Calculated properties

TiNbN2 (P4/mmm) by PBE → average DOS within approximately ±0.2 eV of the Fermi level 0.446 states/eV per atom, Fermi-surface average of v_F 7.953 10⁵ m/s
Ge2Si3Sn (P3m1), +2% uniaxial strain along [1-100] by GFN1-xTB (tight binding) → volume 24.3 A^3/atom
Fe2CoPd (P4/mmm) by MACE-MPA-0 (machine-learned potential) → E_f -0.03 eV/atom
WO3 (Pm-3m), +0.8% uniaxial strain along [001] by PBE0@PBE → computed E_g^dir 3.803 eV; vs experiment: unstrained WO3 (P21/c): smallest direct gap 3.5 eV (direct optical gap, photoelectrochemical)